First-principles data

* orthorhombic As2Se2SnTi in Imm2, No. 44: DFT (PBE) atomic volume 22.3 Å³ per atom